DFT results

Task: estimate the r2SCAN meta-GGA result for a Si dangling bond (backed by three Si, a model of the Pb1 centre) with added SH near the interface of SiO2 on (001) silicon (located in Si, interface 2 at a distance of 0.7 Å) (remark: one site in one model; this method missed its lab check).
Answer: r(S-H) at charge 0 1.341 Å, ωe of the S-H stretch, charge state 0 2679 cm^-1, anharmonic S-H stretch vibration wavenumber, q = 0 2579 cm^-1, harmonic ω(S-D) at charge state 0 1924 cm^-1 and anharmonic S-D stretch wavenumber at charge state 0 1872 cm^-1